DFT results

compound  space group  theory  remark  E_form [eV per atom]
SrCaSi  F-43m, No. 216  r2SCAN  -  -0.48
Ca4ZnHg3As4  P1, No. 1  LDA  doubtful: it includes the strain energy of another functional's geometry  -0.76
BaCaMg  I4mm, No. 107  HSE06  doubtful: it includes the strain energy of another functional's geometry  -0.02
LiGeTaO5  C2/c, No. 15  PBEsol  -  -2.34
Sc2N  P-3m1  HSE06  -  -1.33
MgCd4S3Te2  I-4m2  PBEsol  -  -0.60
YAgTe2  P2_12_12_1, No. 19  LDA  -  -0.92
BaMgAg2In2  P-3m1  PET-MAD-S 1.6 (machine-learned potential)  -  -0.36
Li3PS4  I-43m, No. 217  PBEsol  -  -0.92
BaNiZnCl6  P312, No. 149  r2SCAN  -  -1.74
PdAu2In  P4/mmm, No. 123  HSE06  doubtful: it includes the strain energy of another functional's geometry  -0.38
BeSiSb2  I-42d, No. 122  r2SCAN  -  0.03
VZn2Al  P4/mmm, No. 123  PET-OMAD-S (machine-learned potential)  -  -0.17
AlSi3C3N  Pm, No. 6  PBEsol  -  -0.53
Ru2Ga3  I4/mmm, No. 139  HSE06  -  -0.48
MgAl2Te4  P-42m, No. 111  PBEsol  -  -0.51